crystal	space group	case	functional	result
VSnO₄	Pmn2₁	-	DFT-LDA	largest spin moment on one atom 1.014 μB
Cd₃MnTe₄	R3m	(101̄0)-layered antiferromagnetic order	GGA-PBEsol	largest spin moment on one atom 4.134 μB; energy relative to the ferromagnetic start -95.27 meV per Mn atom